Crystal  Case  Theory  Remark  ¹¹⁵In quadrupolar coupling constant C_Q [MHz]
amorphous In-Zn oxide (In:Zn = 5:1)  In atom (bonded to 5 O; 3.19 Å from the defect) (the lower in coupling of 2 such) at interstitial H (charge +1; as a hydroxyl; nearest metals In at 2.5 Å, In at 2.6 Å, In at 2.7 Å, In at 2.8 Å and In at 3.2 Å)  LAK on r²SCAN geometries  such values missed their lab check, which had only other elements; a learned potential made the glass  186